the gas-phase dissociative ionization e⁻ + Zr(NMe2)3(OSiH3) → Zr(NMe2)3⁺ + SiH3O + 2 e⁻ by PBE0-D3(BJ)//ωB97X-D3(BJ) (remark: not checked against measurements) => thermochemical threshold energy at 0 K 10.82 eV
the gas-phase dissociative electron attachment e⁻ + NbF5(thf) → NbF5⁻ + THF, thf: tetrahydrofuran by r²SCAN-D4//ωB97X-D3(BJ) (remark: not checked against measurements) => thermochemical threshold energy at 0 K -0.40 eV
gas-phase dissociative ionization e⁻ + PtMe2(PMe3) → PtMe2 + PMe3⁺ + 2 e⁻ by r²SCAN-D4//ωB97X-D3(BJ) (remark: not checked against measurements) => thermochemical threshold energy at 0 K 9.32 eV
gas-phase dissociative ionization e⁻ + Hdmap → CH3CH(CH2)OH + NMe2⁺ (rearranged) + 2 e⁻, parent molecule: 1-dimethylamino-2-propanol by B2GP-PLYP-D3(BJ)//ωB97X-D3(BJ) (remark: this method's mean absolute error is over its lab check's limit) => thermochemical threshold energy at 0 K 9.09 eV